compound	space group	system	theory	remark	result
C2H4K2N2O5	P21/c	K vacancy, site 4e at 0.19 0.74 0.22	r2SCAN+rVV10 with HSE06 band edges	further charges may be stable	number of unpaired electrons per defect of charge 0 1; number of unpaired electrons per defect of charge -1 0.00
8H-ZnS	-	phosphorus substitutional on sulfur, site 2b at 1/3 2/3 0.22	r2SCAN with HSE06 band edges	-	number of unpaired electrons per defect of charge +1 0.00; number of unpaired electrons per defect of charge 0 1; number of unpaired electrons per defect of charge -1 0.00
monoclinic Ga2TeS2	Cc, no. 9	vacancy on the gallium sublattice, site 4a at 0 0.07 0	r2SCAN+rVV10 with HSE06 band edges	further charges may be stable	number of unpaired electrons per defect of charge +1 0.00; number of unpaired electrons per defect of charge 0 1; number of unpaired electrons per defect of charge -1 0.00; number of unpaired electrons per defect of charge -2 1; number of unpaired electrons per defect of charge -3 0.00
K8At5Br3	R-3m	O on Br's site	r2SCAN+rVV10 with HSE06 band edges	-	number of unpaired electrons per defect of charge +1 0.00; number of unpaired electrons per defect of charge 0 1; number of unpaired electrons per defect of charge -1 0.00
cubic Sr2NF	Fd-3m, no. 227	carbon substitutional on nitrogen	r2SCAN with HSE06 band edges	further charges may be stable	number of unpaired electrons per defect of charge +1 2; number of unpaired electrons per defect of charge 0 1; number of unpaired electrons per defect of charge -1 0.00
orthorhombic InRbCs2P2	Ibam, no. 72	vacancy on the phosphorus sublattice	r2SCAN+rVV10 with HSE06 band edges	-	number of unpaired electrons per defect of charge +2 1; number of unpaired electrons per defect of charge +1 0.00; number of unpaired electrons per defect of charge 0 1
orthorhombic RhSbS3	Pnma, no. 62	antimony-on-sulfur antisite, site 4c at 0.5 0.25 0.6	r2SCAN with HSE06 band edges	-	number of unpaired electrons per defect of charge 0 1; number of unpaired electrons per defect of charge -1 0.00
sinoite (Si2ON2)	-	boron substitutional on silicon	r2SCAN with HSE06 band edges	further charges may be stable	number of unpaired electrons per defect of charge 0 1; number of unpaired electrons per defect of charge -1 0.00
tetragonal HfBaN2	P4/nmm, no. 129	aluminum substitutional on hafnium	r2SCAN with HSE06 band edges	-	number of unpaired electrons per defect of charge 0 1; number of unpaired electrons per defect of charge -1 0.00
monoclinic Hf3Sr2O8	C2/m, no. 12	iron substitutional on hafnium, site 4h at 0 0.26 0.5	r2SCAN with HSE06 band edges	-	number of unpaired electrons per defect of charge +2 4; number of unpaired electrons per defect of charge +1 3; number of unpaired electrons per defect of charge 0 4; number of unpaired electrons per defect of charge -1 5; number of unpaired electrons per defect of charge -2 4; number of unpaired electrons per defect of charge -3 3
Mg2ZnSeS2	Cmc21	N on Se's site	r2SCAN with HSE06 band edges	further charges may be stable	number of unpaired electrons per defect of charge +2 1; number of unpaired electrons per defect of charge 0 1; number of unpaired electrons per defect of charge -1 0.00
monoclinic ScCa2SbO6	P21/c, no. 14	vacancy on the scandium sublattice	r2SCAN with HSE06 band edges	further charges may be stable	number of unpaired electrons per defect of charge +3 0.00; number of unpaired electrons per defect of charge +1 0.00; number of unpaired electrons per defect of charge -2 1; number of unpaired electrons per defect of charge -3 0.00
hexagonal GaZnLa3Se7	P63, no. 173	vacancy on the lanthanum sublattice	r2SCAN+rVV10 with HSE06 band edges	-	number of unpaired electrons per defect of charge +1 0.00; number of unpaired electrons per defect of charge -2 1; number of unpaired electrons per defect of charge -3 0.00
orthorhombic AlZn2O2N	Cmc21, no. 36	cobalt substitutional on zinc	r2SCAN with HSE06 band edges	further charges may be stable	number of unpaired electrons per defect of charge +2 5; number of unpaired electrons per defect of charge +1 4; number of unpaired electrons per defect of charge 0 3
Ca2MgAs2	Cmc21	interstitial As	r2SCAN+rVV10 with HSE06 band edges	further charges may be stable	number of unpaired electrons per defect of charge +2 1; number of unpaired electrons per defect of charge +1 0.00; number of unpaired electrons per defect of charge -1 0.00
trigonal ordered Mg0.5Zn0.5Se0.5S0.5	P3m1, no. 156	vacancy on the selenium sublattice	r2SCAN with HSE06 band edges	further charges may be stable	number of unpaired electrons per defect of charge +2 0.00; number of unpaired electrons per defect of charge +1 1; number of unpaired electrons per defect of charge 0 0.00
In2Ge2O7	Fd-3m	In on Ge's site	r2SCAN with HSE06 band edges	further charges may be stable	number of unpaired electrons per defect of charge +1 0.00; number of unpaired electrons per defect of charge 0 1; number of unpaired electrons per defect of charge -1 0.00
monoclinic NbMg2N3	C2/c, no. 15	titanium substitutional on niobium	r2SCAN with HSE06 band edges	further charges may be stable	number of unpaired electrons per defect of charge 0 1; number of unpaired electrons per defect of charge -1 0.00
monoclinic C18H6F6N2O4	P21/c, no. 14	vacancy on the fluorine sublattice, site 4e at 0.33 0.02 0.72	r2SCAN+rVV10 with HSE06 band edges	further charges may be stable	number of unpaired electrons per defect of charge 0 1
8H-SiC	P63mc, no. 186	boron substitutional on silicon, site 2b at 1/3 2/3 0.75	r2SCAN with HSE06 band edges	further charges may be stable	number of unpaired electrons per defect of charge 0 1; number of unpaired electrons per defect of charge -1 0.00
hexagonal ordered W0.75Mo0.25Se2	P-6m2, no. 187	vacancy on the selenium sublattice, site 2h at 1/3 2/3 0.44	r2SCAN+rVV10 with HSE06 band edges	-	number of unpaired electrons per defect of charge 0 0.00; number of unpaired electrons per defect of charge -1 1
orthorhombic Cu2SiS3	Cmc21, no. 36	sulfur-on-silicon antisite	r2SCAN with HSE06 band edges	further charges may be stable	number of unpaired electrons per defect of charge 0 0.00; number of unpaired electrons per defect of charge -1 1; number of unpaired electrons per defect of charge -2 0.00
kyanite-type Al2GeO5	-	aluminum-on-germanium antisite, site 2i at 0.31 0.29 0.67	r2SCAN with HSE06 band edges	further charges may be stable	number of unpaired electrons per defect of charge 0 1; number of unpaired electrons per defect of charge -1 0.00
triclinic CrSr2N3	P-1, no. 2	carbon substitutional on nitrogen, site 2i at 0.31 0.92 0.49	r2SCAN with HSE06 band edges	-	number of unpaired electrons per defect of charge +1 0.00; number of unpaired electrons per defect of charge 0 1; number of unpaired electrons per defect of charge -1 0.00